## LiInGe2Se6(110) [#9]
r2SCAN results
γ_surf: 0.22 J/m2